DFT results

Within PBEsol on rescaled r2SCAN geometries, a freestanding 0.8-nm-thick (0001)-oriented thin film of molybdenum phosphide MoP (space group #187) (thickness 5 atomic layers, two Mo-terminated surfaces, plus an ordered top-side H adlayer, areal density 5.5 at./nm², T = 300 K, I ∥ [1-100]) (remark: not checked against measurements; functionals differ widely on its moments) is found to have a ballistic conductance per width of 8.82 G₀/nm, a ballistic conductance per cross-sectional area of 0.865 ×10¹⁵ S/m², a ratio to the bulk's ballistic conductance per area of 1.40, a ratio to the bulk's conductivity (at the same constant relaxation time) of 0.559 and a ratio to the clean film's ballistic conductance (along the same crystal direction) of 0.827.
Within DFT (r2SCAN), a freestanding 0.45-nm-thick (100)-oriented thin film of nickel silicide NiSi2 (space group #225) (conduction along [001] at 300 K, 3 layers of atoms, each face ending in silicon) (remark: not checked against measurements) is found to have a ballistic conductance per width (Fermi level shifted by -0.2 eV) of 8.41 G₀/nm, a ballistic conductance per width (Fermi level shifted by -0.1 eV) of 8.72 G₀/nm, a ballistic conductance per width (Fermi level shifted by +0.1 eV) of 8.43 G₀/nm and a ballistic conductance per width (Fermi level shifted by +0.2 eV) of 8.31 G₀/nm.
Within PBEsol on rescaled r2SCAN geometries, a freestanding 0.57-nm-thick (110)-oriented thin film of intermetallic CuAl2 (space group #140) (ordered oxygen adsorption at 4.9 atoms/nm² on the upper face of a slab of 5 atomic planes, each side ending in Al initially 1.35 Å from the Al plane beneath, conduction along [1-1-1] at 300 K) (remark: not checked against measurements) is found to have a ballistic conductance per width (Fermi level shifted by -0.2 eV) of 1.91 G₀/nm, a ballistic conductance per width (Fermi level shifted by -0.1 eV) of 2.27 G₀/nm, a ballistic conductance per width (Fermi level shifted by +0.1 eV) of 3.85 G₀/nm and a ballistic conductance per width (Fermi level shifted by +0.2 eV) of 4.55 G₀/nm.
Within PBEsol on rescaled r2SCAN geometries, a free-standing 0.38 nm thick (110) film of CoSi2 (space group Fm-3m) (2 atomic layers, 300 K, current along [001]) (remark: not checked against measurements) is found to have a ballistic conductance per width (Fermi level shifted by -0.2 eV) of 3.41 G₀/nm, a ballistic conductance per width (Fermi level shifted by -0.1 eV) of 3.32 G₀/nm, a ballistic conductance per width (Fermi level shifted by +0.1 eV) of 2.68 G₀/nm and a ballistic conductance per width (Fermi level shifted by +0.2 eV) of 2.61 G₀/nm.
Within PBEsol on rescaled r2SCAN geometries, a freestanding 3.1-nm-thick (111)-oriented thin film of Cu (space group #225) (15-layer slab at 300 K, current in the [10-1] direction) (remark: not checked against measurements) is found to have a ballistic conductance per width of 46.8 G₀/nm, a ballistic conductance per cross-sectional area of 1.18 ×10¹⁵ S/m², a ratio to the bulk's ballistic conductance per area of 0.994 and a ratio to the bulk's conductivity (at the same constant relaxation time) of 0.935.
A freestanding 0.51-nm-thick (100)-oriented thin film of nickel silicide NiSi (space group #62) (8-atomic-layer slab, both surfaces Si-terminated, unrelaxed spacing of 0.87 Å to the subsurface Ni layer, T = 300 K, transport along [010]) was studied in RPBE on rescaled r2SCAN geometries (remark: not checked against measurements), where its ballistic conductance per width equals 5.95 G₀/nm, its ballistic conductance per cross-sectional area equals 0.887 ×10¹⁵ S/m², its ratio to the bulk's ballistic conductance per area equals 1.58 and its ratio to the bulk's conductivity (at the same constant relaxation time) equals 1.14.
A freestanding 0.41-nm-thick (11-20)-oriented thin film of Ru (space group #194) (3-layer slab at 300 K, current in the [0001] direction) was studied in PBEsol on rescaled r2SCAN geometries (remark: not checked against measurements; functionals differ widely on its moments), where its ballistic conductance per width (Fermi level shifted by -0.2 eV) equals 6.35 G₀/nm, its ballistic conductance per width (Fermi level shifted by -0.1 eV) equals 6.71 G₀/nm, its ballistic conductance per width (Fermi level shifted by +0.1 eV) equals 7.36 G₀/nm and its ballistic conductance per width (Fermi level shifted by +0.2 eV) equals 8.95 G₀/nm.
A freestanding 0.76-nm-thick (100)-oriented thin film of Rh (space group #225) (slab of 4 atomic layers, ordered O adlayer (6.9 atoms/nm²) on the top surface, 300 K, transport along [011]) was studied in DFT (r2SCAN) (remark: not checked against measurements), where its ballistic conductance per width equals 12.8 G₀/nm, its ballistic conductance per cross-sectional area equals 1.31 ×10¹⁵ S/m², its ratio to the bulk's ballistic conductance per area equals 0.565 and its ratio to the bulk's conductivity (at the same constant relaxation time) equals 0.347.
Within RPBE on rescaled r2SCAN geometries, a freestanding 0.64-nm-thick (110)-oriented thin film of intermetallic IrAl (space group #221) (slab of 3 atomic layers, ordered F adlayer (7.9 atoms/nm²) on the top surface, 300 K, transport along [1-10]) (remark: not checked against measurements) is found to have a ballistic conductance per width of 3.68 G₀/nm, a ballistic conductance per cross-sectional area of 0.443 ×10¹⁵ S/m², a ratio to the bulk's ballistic conductance per area of 1.38, a ratio to the bulk's conductivity (at the same constant relaxation time) of 0.853 and a ratio to the clean film's ballistic conductance (along the same crystal direction) of 0.518.
A freestanding 1.16-nm-thick (100)-oriented thin film of Ir (space group #225) (slab of 6 atomic layers, ordered N adlayer (6.7 atoms/nm²) on the top surface, 300 K, transport along [001]) was studied in DFT (r2SCAN) (remark: not checked against measurements; the adsorbed layer is unstable against desorbing as molecules), where its ballistic conductance per width (Fermi level shifted by -0.2 eV) equals 19.3 G₀/nm, its ballistic conductance per width (Fermi level shifted by -0.1 eV) equals 18.4 G₀/nm, its ballistic conductance per width (Fermi level shifted by +0.1 eV) equals 20.8 G₀/nm and its ballistic conductance per width (Fermi level shifted by +0.2 eV) equals 20.8 G₀/nm.
A freestanding 1.82-nm-thick (100)-oriented thin film of Ta (space group #229) (11-layer slab at 300 K, current in the [001] direction) was studied in PBEsol on rescaled r2SCAN geometries (remark: not checked against measurements), where its ballistic conductance per width equals 28.8 G₀/nm, its ballistic conductance per cross-sectional area equals 1.24 ×10¹⁵ S/m², its ratio to the bulk's ballistic conductance per area equals 0.669 and its ratio to the bulk's conductivity (at the same constant relaxation time) equals 0.541.
Within PBEsol on rescaled r2SCAN geometries, a freestanding 1.19-nm-thick (111)-oriented thin film of zirconium nitride ZrN (space group #225) (conduction along [10-1] at 300 K, 9 layers of atoms, each face ending in zirconium) (remark: not checked against measurements) is found to have a ballistic conductance per width (Fermi level shifted by -0.2 eV) of 12.1 G₀/nm, a ballistic conductance per width (Fermi level shifted by -0.1 eV) of 11.5 G₀/nm, a ballistic conductance per width (Fermi level shifted by +0.1 eV) of 10.1 G₀/nm and a ballistic conductance per width (Fermi level shifted by +0.2 eV) of 10.4 G₀/nm.
A freestanding 1.27-nm-thick (100)-oriented thin film of intermetallic CoAl (space group #221) (conduction along [010] at 300 K, 9 layers of atoms, each face ending in aluminum) was studied in DFT-PBEsol (remark: not checked against measurements), where its ballistic conductance per width (Fermi level shifted by -0.2 eV) equals 9.74 G₀/nm, its ballistic conductance per width (Fermi level shifted by -0.1 eV) equals 9.55 G₀/nm, its ballistic conductance per width (Fermi level shifted by +0.1 eV) equals 12.3 G₀/nm and its ballistic conductance per width (Fermi level shifted by +0.2 eV) equals 14.8 G₀/nm.
A freestanding 0.52-nm-thick (100)-oriented thin film of Co (space group #225) (3-layer slab at 300 K, current in the [011] direction) was studied in RPBE on rescaled PBEsol geometries (remark: not checked against measurements), where its ballistic conductance per width equals 11.2 G₀/nm, its ballistic conductance per cross-sectional area equals 1.63 ×10¹⁵ S/m², its ratio to the bulk's ballistic conductance per area equals 1.02, its ratio to the bulk's conductivity (at the same constant relaxation time) equals 1.10 and its share of the ballistic conductance in the majority spin channel equals 37 %.
A free-standing 0.64 nm thick (001) film of RhSi (space group Pnma) (8 atomic layers, both faces Si-terminated and cut 0.93 Å above the next Rh layer, 300 K, current along [100]) was studied in RPBE on rescaled r2SCAN geometries (remark: not checked against measurements), where its ballistic conductance per width (Fermi level shifted by -0.2 eV) equals 2.51 G₀/nm, its ballistic conductance per width (Fermi level shifted by -0.1 eV) equals 3.10 G₀/nm, its ballistic conductance per width (Fermi level shifted by +0.1 eV) equals 2.01 G₀/nm and its ballistic conductance per width (Fermi level shifted by +0.2 eV) equals 1.79 G₀/nm.
Within PBEsol on rescaled r2SCAN geometries, a freestanding 1.85-nm-thick (010)-oriented thin film of titanium silicide TiSi2 (space group #70) ([100] transport at 300 K, thickness of 27 atomic layers, both outermost layers Si, each 0.72 Å from the subsurface Ti layer as cut, lattice parameters ordered a < b < c) (remark: not checked against measurements) is found to have a ballistic conductance per width (Fermi level shifted by -0.2 eV) of 14.7 G₀/nm, a ballistic conductance per width (Fermi level shifted by -0.1 eV) of 14.3 G₀/nm, a ballistic conductance per width (Fermi level shifted by +0.1 eV) of 11.5 G₀/nm and a ballistic conductance per width (Fermi level shifted by +0.2 eV) of 10.8 G₀/nm.